formula	space group	case	method	remark	substitution energy [eV]
rhombohedral MoS₂	-	Se on the Mo site, 1 of 12 replaced	rVV10	-	5.63
SrGa2Te4	Cccm	Ba substituting for Sr, 1 in 4	SevenNet-l3i5 (machine-learned potential)	-	-0.34
rhombohedral Cs₃Ag₃P₂ (cesium silver phosphide)	R3̄m	Cd on the Ag site, 1 of 12 replaced	DFT-HSE06	doubtful	0.99
vacancy-ordered double perovskite Cs₂TeBr₆	-	I on the Br site, 1 of 24 replaced	DFT-r2SCAN	-	0.45
tetragonal TiPbO₃	P4mm	Ag on the Ti site, 1 of 8 replaced	PET-OMat-S (machine-learned potential)	doubtful: it relaxed to a cell whose proportions differ from the given one's by over 8%	10.46
monoclinic Sc-Zr-Ru compound Sc₅ZrRu₆	C2/m	Ta on the Sc site (site 3 of 3), 1 of 10 replaced	MACE-MPA-0 (machine-learned potential)	-	-0.76
Cu2GeSSe2	Cm	P substituting for S, 1 in 6	DFT-PBEsol	-	0.34
TiCu2	P6/mmm	Mg substituting for Ti, 1 in 9	DFT-r2SCAN	-	1.11
L12 Ir₃Ti	Pm3̄m	In on the Ir site, 1 of 24 replaced	AM05	doubtful: it includes the strain energy of another functional's geometry	0.86
MgMnSn4	Fmmm	Cu substituting for Mn, 1 in 4	SevenNet-l3i5 (machine-learned potential)	-	0.03
tetragonal La-Sc-Sn compound La₉ScSn₂	P4/mmm	Ga on the Sn site, 1 of 4 replaced	r2SCAN+SOC	-	0.95
TlPdF3	Pm-3m	Hg substituting for Tl, 1 in 8	DFT-r2SCAN	doubtful	2.10
tetragonal Ba-Au-In-Bi compound BaAu₂InBi	I4̄m2	Cd on the In site, 1 of 5 replaced	DFT-HSE06	-	0.12
chalcopyrite AgInSe2	I-42d	Cr substituting for In, 1 in 8	DFT-PBEsol	-	1.32
orthorhombic CaGe₂O₅	Pbam	Zn on the Ge site (6-fold site), 1 of 8 replaced	r2SCAN+D3(BJ)	-	4.40
TaZn3	P63/mmc	Nb substituting for Ta (site 2 of 2), 1 in 12	MACE-MPA-0 (machine-learned potential)	-	-0.38
tetragonal Sc-Ti-Ni-Al compound ScTiNi₄Al₂	P4/mmm	W on the Ti site, 1 of 4 replaced	DFT-HSE06	-	1.73
hexagonal Nb-Ni compound NbNi₇	P6̄m2	Au on the Ni site (site 3 of 3), 1 of 21 replaced	TM	doubtful: it includes the strain energy of another functional's geometry	0.53
monoclinic IrSnSe (iridium tin selenide)	P2₁/c	In on the Sn site, 1 of 12 replaced	DFT-PBEsol	-	0.82
tetragonal Ba-Ag compound Ba₅Ag	P4/mmm	Mg on the Ag site, 1 of 4 replaced	SevenNet-l3i5 (machine-learned potential)	-	0.60
tetragonal Rb₂MgCdF₆ (rubidium magnesium cadmium fluoride)	P4/mmm	Al on the Cd site, 1 of 4 replaced	DFT-HSE06	doubtful: it includes the strain energy of another functional's geometry	-2.04
stannite ZnCu₂SiTe₄	-	Na on the Cu site, 1 of 10 replaced	DFT-r2SCAN	-	-0.80
monoclinic In₂GaAs₃ (indium gallium arsenide)	Pm	C on the As site (site 3 of 6), 1 of 12 replaced	DFT-PBEsol	-	2.97
tetragonal BaV₂P₂ (barium vanadium phosphide)	I4/mmm	As on the P site, 1 of 10 replaced	DFT-r2SCAN	-	0.42